{"compound": "Sc15La17O48", "space_group": "P-1", "method": "r2SCAN", "density [g/cm³]": 5.82, "energy relative to the most stable decomposition products [meV/atom]": 21, "crystal binding energy relative to isolated atoms [eV/atom]": 7.10}
{"compound": "WTiSi4", "space_group": "P4/mmm", "method": "r2SCAN", "formation energy per atom [eV/atom]": -0.34}